First-principles data

[r2SCAN, from the optical spectrum] Y2Pt (No. 62): intraband plasma frequency = 2.51 eV
[r2SCAN, from the optical spectrum] MgTi3N4 (No. 221): intraband plasma frequency = 5.62 eV
[r2SCAN, from the optical spectrum] Pt2InS3 (No. 164): intraband plasma frequency = 2.52 eV
[r2SCAN, from the optical spectrum] LiCuAl2 (No. 164): intraband plasma frequency = 6.73 eV